Task: estimate the r2SCAN+rVV10 result for monoclinic La₂SiO₅(100) grown on rhombohedral MgCN₂(112̄0).
Answer: work of separation 1.18 J/m², shortest distance across 2.05 Å and interface dipole -1.44 eV

Task: estimate the HSE06 with r2SCAN's spin-orbit shift result for 1L-MoTe₂/1L-ZrSe₃.
Answer: calculated lower sheet's gap 1.222 eV and calculated upper sheet's gap 1.367 eV

Task: estimate the hybrid DFT (HSE06) result for Sn substituting for Si at the sevenfold-coordinated CoSi₂(001)/Si(001) interface (1.69×10¹⁴ cm⁻²) (remark: a lone dopant may differ; an idealized interface; the same calculation in r2SCAN failed its lab check).
Answer: electron barrier 0.68 eV and hole barrier 0.47 eV

Task: estimate the r2SCAN+rVV10 result for the NiAl(110)/SrO-terminated SrTiO₃(001) (cubic perovskite type) interface.
Answer: spacing 2.51 Å

Q: What does DFT (r2SCAN) give for the Er₃Si₅–O-terminated diamond(100) interface?
A: The interface energy is -3.54 J/m².

Q: What does r2SCAN+rVV10 give for tetragonal ZnSiAs₂(110) deposited on tetragonal InGaP₂(112) [zincblende (110)], fit 3 (remark: not checked against measurements)?
A: The valence offset (film less substrate) is 0.23 eV and the conduction offset (film less substrate) is 0.17 eV.

Q: What does HSE06 + SOC give for the interface of MgS with Zn₀.₆₈₇₅Cd₀.₃₁₂₅S on a (001) GaAs substrate?
A: The electron barrier from the first layer into the second is -0.792 eV, the hole barrier from the first layer into the second is -1.075 eV, the calculated first layer's gap is 4.534 eV and the calculated second layer's gap is 2.668 eV.

Q: What does r2SCAN+rVV10 give for the Ag(111)/YF₃(111) (β-YF3 type) interface (remark: this method failed a lab check: a work of adhesion's change between two substrates)?
A: The work of separation is 0.46 J/m², the work of adhesion (at most twice the metal's surface energy) is 0.46 J/m² and the contact angle is 129 degrees.

Task: estimate the r2SCAN+rVV10 with HSE06 band edges result for a cubic YPt₃(100) contact to orthorhombic SrBi₂Ta₂O₉(100) (remark: this method failed a lab check: a barrier's change between two metals on one substrate).
Answer: electron barrier 0.83 eV and hole barrier 2.91 eV

Q: What does r2SCAN+rVV10 give for cubic LaSn₃(111) grown on trigonal Te(101̄0) (remark: this method failed a lab check: work of separation)?
A: The work of separation is 0.77 J/m².

Q: What does r2SCAN+rVV10 give for B1 MgO(100) grown on cubic FeCo(110) (remark: an idealized interface; this method failed its lab check)?
A: The inverse interface capacitance with relaxed ions is -1.7 m²/F and the added equivalent oxide thickness with relaxed ions is -0.6 Å.

Q: What does DFT (r2SCAN) give for the Si₀.₅Ge₀.₅/Si(111) heterostructure with an interfacial Ge or Si atom replaced by Mg (1.95×10¹⁴ cm⁻²) (remark: the alloy is an ordered stand-in)?
A: The energy relative to the main interface site (in place of Ge, in the second atomic layer of Si0.5Ge0.5) is 0.04 eV, the energy relative to the main interface site (in place of Si, in the second atomic layer of Si0.5Ge0.5) is 0.00 eV, the energy relative to the main interface site (in place of Ge, in the interior of Si0.5Ge0.5) is 0.00 eV and the energy relative to the main interface site (in place of Si, in the interior of Si0.5Ge0.5) is -0.04 eV.

Q: What does r2SCAN+rVV10 give for orthorhombic SrZnO₂(001) grown on monoclinic Bi₂O₃(010)?
A: The work of separation is 0.75 J/m², the shortest distance across is 2.27 Å and the interface dipole is 0.04 eV.

Q: What does r2SCAN+rVV10 with HSE06 band edges give for 1L-GaGeTe/1L-InSe?
A: The electron barrier from the lower sheet into the upper is 0.256 eV.

Q: What does DFT (r2SCAN) give for the YH₂–SiGe(100) interface?
A: The interface energy is -0.24 J/m².

Q: What does r2SCAN+rVV10 with HSE06 band edges give for rhombohedral BaNiF₆(112̄0) deposited on rhombohedral ZrCl₂(0001)?
A: The valence offset (film less substrate) is -3.48 eV and the conduction offset (film less substrate) is -0.87 eV.

Q: What does r2SCAN+rVV10 give for the NiSi₂(111)/single-layer PdSe₂ contact (remark: the sheet didn't stay whole)?
A: The unrelaxed work of separation is 1.594 J/m², the spacing is 2.166 Å, the work function of the contact is 4.666 eV and the change of vacuum level on adding the sheet is 0.453 eV.

Task: estimate the DFT (r2SCAN) result for Ni3Nb on amorphous ZrO2 (remark: a learned potential made the glass).
Answer: work function of the parted electrode 4.282 eV and unrelaxed work of separation 2.450 J/m²

Task: estimate the r2SCAN+rVV10 result for full-Heusler Co₂FeAl(100) grown on tetragonal Mn₃Ga(001).
Answer: work of separation 5.68 J/m², shortest distance across 2.46 Å and contact potential -0.08 eV

Q: What does r2SCAN with hybrid band edges give for the amorphous B₀.₆Zn₀.₄O₁.₃–4H-SiC interface (remark: a learned potential made the glass)?
A: The hole barrier is 2.868 eV.

Q: What does r2SCAN+rVV10 give for tetragonal BaTiO₃(100) grown on tetragonal Zn₃P₂(001)?
A: The work of separation is 0.95 J/m², the shortest distance across is 1.94 Å and the interface dipole is -2.32 eV.

Task: estimate the r2SCAN+rVV10 result for cubic Ta₃Al₂C(100) grown on cubic Sc₂O₃(100).
Answer: shortest distance across 1.90 Å and interface dipole 0.57 eV

Task: estimate the r2SCAN+rVV10 with HSE06 band edges result for cubic Ag₂MoO₄(111) deposited on rhombohedral YOF(0001).
Answer: valence offset (film less substrate) 0.84 eV and conduction offset (film less substrate) -2.32 eV

Q: What does r2SCAN+rVV10 give for Fd-3m La2Zr2O7(110) on P2/c Lu2WO6(001)?
A: The work of separation is 1.76 J/m², the shortest distance across is 1.90 Å and the interface dipole is -0.63 eV.

Task: estimate the a dielectric-dependent hybrid + SOC result for the interface of β-In₀.₅Ga₁.₅O₃ with β-Al₀.₂₅In₀.₅Ga₁.₂₅O₃ on a (2̄01) β-In₀.₅Ga₁.₅O₃ substrate (remark: this method failed a lab check: barrier for holes).
Answer: hole barrier from the first layer into the second -0.059 eV

Task: estimate the r2SCAN+rVV10 with HSE06 band edges result for an orthorhombic ZrSi(010) contact to cubic La₂Hf₂O₇(110) (remark: this method failed a lab check: a barrier's change between two metals on one substrate).
Answer: electron barrier 2.29 eV and hole barrier 3.61 eV

Q: What does r2SCAN+rVV10 give for cubic HfO₂(110) (distorted by relaxation) grown on tetragonal TiAl(101), which rearranged (remark: it rests on a soft mode; an idealized interface; this method failed its lab check)?
A: The inverse interface capacitance with relaxed ions is 1.4 m²/F and the added equivalent oxide thickness with relaxed ions is 0.5 Å.

Task: estimate the r2SCAN+rVV10 result for hexagonal Zr₃Al₃C₅(0001) grown on columbite-type CaNb₂O₆(100) (remark: this method failed a lab check: work of separation).
Answer: work of separation 1.96 J/m²

Task: estimate the r2SCAN with hybrid band edges result for the amorphous In₀.₈Nb₀.₂O₁.₇–4H-SiC interface (remark: a learned potential made the glass).
Answer: hole barrier 2.227 eV

Q: What does r2SCAN+rVV10 give for cubic C(110) grown on monoclinic ZrS₃(001)?
A: The shortest distance across is 1.84 Å.

Q: What does r2SCAN+rVV10 with HSE06 band edges give for a hexagonal TaSi₂(101̄0) contact to orthorhombic Ba₂ZnAs₂(010) (remark: this method failed a lab check: a barrier's change between two metals on one substrate)?
A: The electron barrier is 0.12 eV and the hole barrier is 1.00 eV.

Q: What does DFT (r2SCAN) give for fluorine in an interstitial site at the 4H-SiC(0001)/TiN(111) interface (3.05×10¹⁴ cm⁻²) (remark: an idealized interface; this method failed its lab check on Si and Ge)?
A: The shift of the electron barrier (doped less clean) is 0.47 eV.